DFT results

According to LDA, Hf4Si4Te3S [I4mm] (remark: doubtful: it includes the strain energy of another functional's geometry) has a mixing energy relative to HfSiS and HfSiTe in the P4/nmm structure of 38.68 meV per atom.